HfZrO4 (HZO) (Pc), cobalt substituting for hafnium, polar orthorhombic phase, Hf and Zr in alternate (001) planes, charge -2, spin 3/2, about C1 symmetry, nucleus: Hf with 7 O at 2.04 to 2.30 Å, 3.71 Å from the atom with the most spin
functional: DD-PBE0 on HSE06 geometries
remark: hardly checked against measurements for such a metal; the isotropic part lacks core polarization
isotropic component of the ¹⁷⁷Hf hyperfine tensor: 0.89 MHz
¹⁷⁷Hf anisotropic hyperfine parameter b (A∥ = a + 2b): 0.11 MHz